Relaxed structures from a DFT study of In on Hf's site near the interface of amorphous HfO2 on amorphous InGaZnO4

They can include metastable forms and reference structures, such as a clean host or a free molecule. Learned potentials proposed many of the starting structures, and made any amorphous part.

A periodic cell (Ga40Hf79In41O320Zn40, charge -1), relaxed in HSE06:
520
Lattice="11 11 0 -11 11 0 0 0 26.3517" pbc="T T T"
O -3.117 12.034 0.035
O -4.943 8.424 0.094
O 6.051 8.414 0.124
O 7.859 12.063 0.061
In -9.28 9.333 0.243
In 1.716 9.33 0.227
O 4.388 5.723 0.434
O 4.377 16.741 0.428
O -5.84 11.11 0.478
O 5.182 11.088 0.467
Ga 0.886 4.346 0.719
O -7.569 8.292 0.665
O 3.427 8.283 0.658
Ga 0.893 15.351 0.725
In -1.489 2.174 0.868
O -0.587 5.632 0.895
In -1.501 13.184 0.862
O -0.6 16.621 0.89
Zn -5.78 13.039 1.006
Zn 5.235 13.028 0.992
O 0.188 7.998 1.113
O 0.198 18.989 1.13
O -3.329 9.779 1.499
O 7.659 9.791 1.527
Zn -4.014 7.518 1.584
Zn 6.977 7.507 1.611
O -3.804 5.439 1.677
O -3.812 16.435 1.716
In -6.166 9.576 1.8
In 4.832 9.571 1.807
O 0.747 10.31 1.848
In -1.29 9.561 1.853
O -10.259 10.312 1.856
In 1.885 12.048 1.909
In -9.118 12.053 1.911
In -1.298 20.559 1.867
O 0.808 2.876 2.012
O 1.858 5.391 1.972
Zn -3.732 11.594 2.035
O 0.828 13.883 2.018
O 1.856 16.402 1.977
Zn 7.269 11.603 2.067
Ga -1.991 5.528 2.218
In 3.639 6.613 2.187
O 3.659 13.147 2.201
O -7.349 13.158 2.212
Ga -1.99 16.522 2.225
In 3.642 17.618 2.191
O -2.214 7.459 2.321
O -4.371 13.433 2.343
O -2.213 18.458 2.319
Ga 0.644 6.776 2.444
O 6.615 13.435 2.363
Ga 0.652 17.782 2.468
O -1.756 3.685 2.622
O -1.751 11.907 2.645
O -1.746 14.681 2.633
O 9.248 11.91 2.659
O -5.642 7.765 2.77
O 5.345 7.76 2.785
O 3.204 10.446 2.82
O -7.797 10.452 2.82
Zn 2.937 3.786 2.902
Zn 2.939 14.777 2.89
Zn -4.81 15.216 2.926
Zn 6.184 15.232 2.874
O 1.975 7.835 3.108
O 1.981 18.846 3.12
O -5.139 10.856 3.377
O 5.855 10.853 3.395
O 4.496 4.898 3.47
O 4.499 15.896 3.451
O -0.529 5.939 3.633
Ga -9.369 9.632 3.57
Ga 1.63 9.622 3.566
O -0.531 16.94 3.639
Zn -6.765 11.93 3.709
Zn 4.234 11.932 3.708
In 0.101 3.863 3.793
Zn -2.843 13.453 3.815
Zn 8.151 13.47 3.826
In 0.109 14.861 3.799
O -0.704 9.311 3.918
O -0.715 20.31 3.927
O -9.783 11.612 4.103
O 1.224 11.608 4.098
O -3.338 5.998 4.535
In -1.884 7.609 4.512
In -1.892 18.61 4.521
O 1.988 4.026 4.594
In -0.805 11.383 4.585
In 10.186 11.384 4.593
O 1.999 15.028 4.587
O -3.341 17.002 4.552
In -5.204 7.194 4.734
In 5.786 7.185 4.746
Ga -4.153 10.386 4.827
Ga 6.835 10.382 4.848
O 3.687 17.85 4.931
O 3.68 6.851 4.955
O -3.715 8.656 4.971
O 7.272 8.65 4.983
O -4.218 14.283 5.013
O 6.786 14.27 5.041
O -0.797 2.649 5.19
O -2.819 11.671 5.229
O 8.173 11.662 5.244
O -0.778 13.639 5.194
O -8.941 9.44 5.427
O 2.058 9.435 5.427
O -7.257 12.693 5.402
O 3.743 12.687 5.404
In 3.624 4.853 5.548
In 3.639 15.854 5.534
Ga -3.744 4.819 5.887
Ga -3.745 15.816 5.896
Ga -7.998 8.027 6.115
Ga 2.997 8.03 6.135
In -8.984 11.615 6.091
In 2.017 11.612 6.092
Zn -5.559 13.158 6.052
Zn 5.435 13.156 6.064
O -5.364 5.624 6.293
O -5.025 11.091 6.302
O 5.972 11.081 6.333
O -5.37 16.613 6.309
O -1.09 7.5 6.46
O -0.042 10.745 6.492
O -1.088 18.499 6.465
O -0.046 21.741 6.495
O -6.25 8.481 6.704
O 4.742 8.479 6.735
Zn 0.377 8.794 6.758
Zn 0.384 19.79 6.763
Ga -0.373 3.045 6.941
Ga -0.362 14.038 6.945
Ga -3.263 11.966 7.081
Ga 7.733 11.97 7.091
O 0.063 4.758 7.427
O -2.678 4.892 7.396
O 1.809 7.426 7.378
Ga -6.125 10.153 7.449
O 0.067 15.755 7.418
O -2.675 15.886 7.4
O 1.819 18.418 7.361
Ga 4.868 10.15 7.481
O 3.297 15.499 7.547
O 0.995 1.918 7.592
O 3.286 4.51 7.565
Ga -1.245 6.087 7.58
O 0.998 12.911 7.612
Ga -1.242 17.082 7.58
Zn -5.456 6.97 7.719
Zn 5.539 6.964 7.731
O -7.869 10.703 7.702
O 3.124 10.709 7.712
O -4.521 13.243 7.69
O 6.467 13.239 7.708
O -1.811 2.164 7.769
O -1.805 13.16 7.767
Zn 1.736 5.608 8.092
O -2.545 10.583 8.06
O 8.444 10.588 8.078
Zn 1.746 16.598 8.069
In -0.614 11.374 8.434
In 10.386 11.372 8.431
O -3.834 7.288 8.696
O 7.168 7.288 8.695
O 0.585 9.524 8.831
O 0.597 20.521 8.831
In -3.218 3.46 8.924
In -3.207 14.446 8.926
O -5.246 10.417 9.002
O 5.736 10.416 9.049
Zn 2.018 2.265 9.155
Zn 2.021 13.245 9.179
Ga 4.19 15.537 9.245
O 4.476 17.445 9.227
Ga 4.2 4.529 9.252
O 4.497 6.43 9.263
O -0.768 6.654 9.328
In -3.465 9.201 9.259
In 7.543 9.195 9.272
Ga -8.623 9.996 9.264
Ga 2.36 9.99 9.264
O -0.762 17.646 9.325
Zn -5.514 12.364 9.454
Zn 5.481 12.395 9.463
O -7.071 13.679 9.547
O 3.919 13.687 9.562
O 3.619 8.899 10.017
O -4.901 15.479 9.986
O 6.086 15.494 9.98
O 2.381 5.398 10.107
Ga -0.116 8.312 10.053
O -7.382 8.916 10.064
O 2.384 16.372 10.087
Ga -0.114 19.311 10.051
O -8.877 11.473 10.269
O 2.133 11.453 10.297
O -3.845 12.949 10.284
O 7.154 12.97 10.293
O -0.92 11.89 10.397
O 10.076 11.891 10.387
Ga 3.145 7.129 10.547
Ga 3.134 18.121 10.528
O -2.02 3.958 10.613
In -4.707 6.613 10.553
In 6.316 6.594 10.551
O -1.736 9.01 10.581
O -1.999 14.944 10.609
O -1.737 19.996 10.584
Ga -1.405 5.684 10.785
Ga -1.382 16.67 10.784
O 1.34 2.759 10.931
O 1.347 13.739 10.964
O 1.374 7.902 11.067
O -4.521 8.781 11.075
O 6.465 8.768 11.082
Ga 4.901 9.836 11.112
O 1.371 18.878 11.054
Ga -6.097 9.803 11.186
O -6.005 11.638 11.295
O 5.006 11.666 11.308
In -2.683 11.678 11.376
In 8.316 11.696 11.374
Ga 1.682 4.407 11.629
O -2.853 6.434 11.607
Zn -10.373 11.599 11.557
Zn 0.625 11.591 11.573
In -7.642 12.842 11.564
In 3.359 12.845 11.599
Ga 1.698 15.401 11.627
O -2.834 17.419 11.603
Zn -4.231 14.357 11.691
Zn 6.763 14.381 11.696
O -6.492 6.718 11.82
O -0.024 5.205 11.897
O 4.53 6.724 11.869
O -0.003 16.192 11.901
O 3.461 3.912 12.151
O 3.465 14.921 12.175
In -1.149 3.249 12.479
In -2.423 8.447 12.514
In -1.145 14.236 12.486
In -2.417 19.438 12.528
O 0.249 9.94 12.59
O 0.268 20.934 12.56
O 4.242 9.417 12.799
Ga 4.45 5.212 12.885
O -6.696 9.419 12.895
O -3.08 13.17 12.888
O 7.909 13.179 12.898
Ga 4.435 16.255 12.888
Ga 1.039 19.31 12.948
Ga 1.028 8.315 12.954
O -2.963 10.501 13
O 8.077 10.503 12.994
O -4.834 15.52 13.134
O 6.159 15.547 13.14
O -0.253 1.556 13.17
O -0.246 12.548 13.202
O -0.626 7.47 13.345
O -8.406 12.014 13.299
O 2.609 12.016 13.346
O -0.621 18.471 13.341
O 1.995 6.691 13.44
O 2.017 17.708 13.434
Zn 5.532 8.267 13.512
O 1.13 3.902 13.588
O 1.146 14.897 13.617
Zn -3.263 5.802 13.734
Zn -3.245 16.783 13.711
O 7.233 7.626 13.818
Zn -5.38 8.418 13.763
O -3.721 7.65 13.853
Zn 10.241 10.719 13.94
O -1.624 4.611 13.99
Zn -0.752 10.716 13.987
O -1.6 15.603 13.99
Hf 0.211 5.723 14.13
Hf 0.242 16.729 14.131
Zn -7.768 10.346 14.165
Zn 3.267 10.324 14.153
Hf 1.398 2.109 14.474
Hf 1.384 13.11 14.494
Hf -3.623 11.965 14.621
Hf 7.388 11.979 14.626
O 4.255 5.513 14.711
O 1.845 8.85 14.73
O 4.265 16.56 14.713
O 1.842 19.865 14.728
O -5.381 13.252 15.084
O 5.611 13.261 15.08
Hf 2.982 7.128 15.254
O 4.707 8.206 15.332
Hf 3.019 18.201 15.273
O -2.093 10.889 15.386
O 8.916 10.883 15.377
Hf -5.338 15.229 15.411
Hf 5.645 15.242 15.399
O -6.255 8.246 15.494
O -10.398 11.309 15.497
O 0.595 11.287 15.579
O -3.649 16.156 15.622
O -3.663 5.155 15.665
O -4.965 10.819 15.717
O 6.053 10.839 15.719
O -2.604 13.352 15.7
O 8.393 13.351 15.724
O 1.638 5.671 15.819
O -8.154 13.622 15.837
O 1.658 16.726 15.805
O 0.043 2.778 15.914
O -0.801 6.005 15.915
O 2.83 13.601 15.875
O -0.795 17.002 15.898
O 0.055 13.772 15.957
O 3.318 10.728 16.067
O -7.777 10.796 16.06
Hf -1.811 4.258 16.198
Hf -1.811 15.257 16.2
Hf -6.492 12.226 16.538
Hf 4.493 12.262 16.542
Hf -1.047 1.149 16.567
Hf -1.081 12.16 16.611
Hf 1.317 9.694 16.698
Hf -9.71 9.753 16.712
Hf 5.82 9.051 16.787
O -3.434 7.833 16.935
O 7.501 8.069 16.94
Hf -5 9.089 16.991
O 2.404 7.848 17.123
O 2.401 18.876 17.145
O -0.211 19.261 17.126
O -0.196 8.262 17.158
O -5.593 15.313 17.348
O 5.357 15.287 17.33
Hf 0.603 17.419 17.424
Hf 1.767 3.345 17.481
Hf 0.597 6.402 17.454
Hf 1.732 14.323 17.517
O -0.104 4.325 17.631
O -0.101 15.374 17.643
O 10.438 10.605 17.816
O 5.083 7.431 17.926
O -0.81 10.572 17.889
O -2.685 15.736 17.939
O -2.675 4.613 17.965
O -5.837 7.498 18.044
O -5.124 12.497 18.024
O 5.822 12.482 18.042
Hf -4.224 6.098 18.142
Hf -1.966 19.776 18.138
Hf -2 8.716 18.188
O -1.694 13.182 18.244
O -7.515 13.272 18.245
Hf -4.263 17.146 18.194
O -1.658 1.992 18.303
O -3.549 10.04 18.314
O 3.439 13.275 18.285
O 2.177 10.248 18.361
O -8.85 10.254 18.387
O 2.118 5.132 18.541
O 5.072 9.946 18.512
O -6.13 10.052 18.498
O 2.105 16.151 18.548
O 7.94 10.419 18.571
O 1.047 1.983 18.67
O 0.993 12.936 18.674
Hf -7.485 8.523 19.013
Hf 3.532 8.496 19.032
Hf -5.777 14.218 19.155
Hf 5.19 14.226 19.158
O -2.897 18.243 19.223
Hf -1.143 3.791 19.316
O -0.393 6.046 19.33
O -2.907 7.125 19.251
Hf -1.198 14.9 19.307
O -0.425 17.137 19.325
Hf 9.65 11.429 19.649
O -5.182 5.268 19.701
O 1.674 7.735 19.687
Hf -4.72 11.234 19.685
In -1.217 11.618 19.672
Hf -8.431 11.838 19.672
Hf 2.529 11.817 19.718
O -5.178 16.305 19.716
O 1.645 18.782 19.687
Hf 6.291 11.268 19.756
O -1.016 8.668 20.009
O -1.022 19.955 19.98
O -4.168 13.509 20.172
O 6.812 13.495 20.168
Hf 1.409 5.74 20.381
O -6.444 12.28 20.363
O 4.537 12.275 20.387
Hf 1.388 16.794 20.363
O -2.421 15.867 20.535
O -2.342 4.758 20.562
O -8.042 9.929 20.633
O 3.026 9.911 20.596
O -10.512 11.187 20.634
O 0.463 3.998 20.731
O -6.767 7.612 20.679
O 4.274 7.593 20.667
O -2.889 11.027 20.701
O 0.579 11.158 20.668
O 0.44 15.059 20.698
O -1.303 2.203 20.761
O -6.841 14.826 20.786
O 4.15 14.833 20.801
Hf -1.718 6.702 20.911
O 8.093 11.178 20.933
O -1.411 13.392 20.883
Hf -1.74 17.745 20.921
Hf 0.75 9.1 21.037
Hf 0.802 20.139 21.038
O -5.02 9.937 21.441
O 5.978 9.93 21.45
O -8.716 12.969 21.385
O 2.253 13.028 21.391
Hf 4.702 5.702 21.597
Hf 4.674 16.724 21.579
Hf -3.491 3.554 21.723
Hf -3.4 14.511 21.725
O 0.171 18.047 21.749
O 0.198 6.963 21.771
Hf 0.392 2.206 21.858
O -3.089 7.827 21.864
Hf 0.365 13.311 21.891
O -3.11 18.842 21.877
O 2.578 5.918 21.991
O 2.542 16.929 21.984
Hf 4.182 9.21 22.244
O -4.489 5.221 22.282
Hf -6.819 9.222 22.252
Hf -3.096 9.784 22.32
Hf -6.857 13.321 22.307
Hf 4.107 13.335 22.318
O -4.46 16.186 22.295
Hf 7.882 9.792 22.408
O -0.901 9.549 22.54
O 2.077 8.675 22.577
O 2.073 19.692 22.614
O -0.953 20.559 22.586
O -6.961 11.224 22.843
O 4.008 11.215 22.839
O -2.043 5.659 22.887
O -4.818 13.412 22.86
O 6.143 13.424 22.88
O -2.015 16.666 22.875
O -5.911 7.395 23.094
O 5.103 7.378 23.094
O 4.173 4.27 23.21
O 4.148 15.29 23.212
O -2.327 2.918 23.254
Hf 1.55 6.953 23.436
O -2.322 13.945 23.354
Hf 1.536 17.961 23.441
O 0.611 0.804 23.464
O 0.379 3.368 23.522
O 0.579 11.861 23.452
O 0.396 14.436 23.537
Hf -3.747 6.739 23.554
Hf -3.743 17.713 23.552
O -2.495 11.116 23.946
O 8.498 11.125 24.025
O -3.74 8.779 24.081
O 7.254 8.759 24.133
Hf -1.304 4.416 24.33
Hf -0.618 10.438 24.343
O -7.746 13.112 24.292
O 3.25 13.111 24.297
Hf 10.388 10.424 24.376
Hf -1.328 15.458 24.4
O -7.04 9.271 24.505
O 3.962 9.257 24.498
O 0.11 6.019 24.597
O -4.888 11.322 24.584
O 6.107 11.31 24.568
Hf -3.735 13.029 24.607
Hf 7.286 13.005 24.572
O 0.107 17.045 24.616
O 2.976 6.326 24.697
O 2.96 17.347 24.694
O -5.106 5.85 24.883
O 0.622 8.641 24.877
Hf -6.885 11.242 24.866
Hf 4.111 11.234 24.855
O -5.093 16.846 24.896
O 0.609 19.653 24.905
Hf 1.195 2.067 25.002
Hf 1.194 13.072 25.005
Hf 3.995 4.364 25.165
Hf 4.005 15.369 25.171
O -2.51 6.367 25.278
Hf -6.419 7.429 25.308
Hf 4.592 7.424 25.312
O -2.49 17.32 25.269
O -2.747 3.596 25.615
Hf -3.714 10.019 25.749
O -5.434 14.075 25.727
O 5.567 14.082 25.731
O -2.75 14.595 25.709
Hf -0.833 7.286 25.842
Hf 7.267 10.032 25.789
O -0.226 0.827 25.922
O -0.252 3.355 25.944
O -1.692 9.259 25.858
O -0.22 11.819 25.91
O -0.244 14.352 25.949
Hf -0.84 18.294 25.87
O -1.704 20.254 25.901
O 2.261 3.693 26
O 2.266 14.702 26.004
O -8.635 11.388 26.12
O 2.37 11.383 26.113
Zn -4.118 4.847 26.221
Zn -4.152 15.841 26.267
